EAM (force field) gives Co3Ta (space group R-3m) (biaxial ε_∥ = -1.2%, (0001) plane) an energy relative to the unstrained cell of 4.445 meV/atom and a mean in-plane stress, positive in tension of -4.996 GPa.
DFT (PBE) gives CuO6SbZr2 (space group P4/mmm) a theoretical band gap of 0.3 eV.